additional Ar atom in a-TaN, averaged over the simulated samples by r²SCAN (remark: not checked against measurements; a most stable site has a host atom moved to another place, and a lower one may have been missed; a learned potential made the glass) => zero-point correction to the solution energy at the most stable site (from Ar gas) 0.04 eV